First-principles data

With DFT (LDA), we obtain for Cu3Au-type ScIr3 (remark: without LO-TO splitting) a highest optical phonon frequency at Γ of 268 cm⁻¹. Calculations on In2Ge2ScGaTe6 [C2] with r²SCAN+rVV10 yield a N(E) within ~0.4 eV of EF of 0.299 states/eV per atom. Calculations on monoclinic Ba2AuIn3 [Cm, #8] (at 4 GPa) with DFT (LDA) yield a N(E) within ~0.2 eV of EF of 0.698 states/eV per atom. With rev-vdW-DF2, we obtain for monoclinic La2Ag2O5 [C2/m, #12] a calculated E_gap of 0.00 eV. With DFT-PBEsol, we obtain for tetragonal Zr6WPt [I4/mmm, #139] (-2.4% uniaxial strain along [110]) a mean atomic volume of 19.8 Å^3/atom. Calculations on orthorhombic Zr4CN [Cmmm, #65] (+2% biaxial strain in the (010) plane, other dimensions held) with DFT-r2SCAN (remark: without LO-TO splitting) yield a highest optical phonon frequency at Γ of 564 cm⁻¹. Calculations on rhombohedral ordered Sc0.2In0.6Ga0.2N [R3m, #160] with DFT-HSE06 (remark: without LO-TO splitting) yield a highest optical phonon frequency at Γ of 685 cm⁻¹. With DFT-PBEsol, we obtain for trigonal PtPbPO6 [P312, #149] (on the lattice of PtPbAsO6) a N(E) within ~0.2 eV of EF of 0.729 states/eV per atom.